DFT results

* Sc4AsPSe2 in #10: SevenNet-0 (machine-learned potential) energy of mixing from Sc2AsSe and Sc2PSe in the R-3m structure -0.739 meV/atom